## substitutional In on Ge or Si sites at the Ge/Si₀.₂₅Ge₀.₇₅(001) interface, 1.59 × 10¹⁴ atoms per square centimeter
DFT-HSE06 results
remark: the alloy is an ordered stand-in
interface segregation energy with respect to a bulk-like site in Si₀.₂₅Ge₀.₇₅: -0.11 eV
E_seg (from bulk Ge): 0.02 eV
energy of transfer from bulk Si₀.₂₅Ge₀.₇₅ to bulk germanium: -0.13 eV

## oxygen interstitial at the NiSi₀.₅Ge₀.₅(101̄)/Si₀.₅Ge₀.₅(111) interface, 1.88 × 10¹⁴ atoms per square centimeter
DFT-r2SCAN results
remark: another sort of site lies lower; an idealized interface; this method failed its lab check
interface segregation energy with respect to a bulk-like site in Si₀.₅Ge₀.₅: -0.58 eV
interface segregation energy with respect to a bulk-like site in NiSi₀.₅Ge₀.₅: -3.32 eV
partition energy in NiSi₀.₅Ge₀.₅ relative to Si₀.₅Ge₀.₅: 2.73 eV
ΔΦBn (doped − undoped): -0.01 eV